Crystal, Space group, System, Theory, "max. principal κ_L (300 K, BTE, r2SCAN) [W/m·K]", "Isotropic average of the lattice thermal conductivity tensor at 300 K without isotopic disorder (phonon Boltzmann equation, r2SCAN meta-GGA) [W/m·K]", 4ph scattering rate Γ_4ph normalised by the total rate for heat-carrying modes at 300 K (BTE with r2SCAN force constants) [%], "Λ_50 at 300 K (phonon BTE, r2SCAN) [nm]", r2SCAN-BTE κ_l ∥ a at 300 K [W/m·K], "Component of the lattice thermal conductivity tensor along b at 300 K (DFT-r2SCAN, BTE) [W/m·K]"
ZnAlSbTe, Pmn21, temperature: 300, r²SCAN+rVV10, 16.32, 15.89, 14.3, 263.5, 16.32, 15.10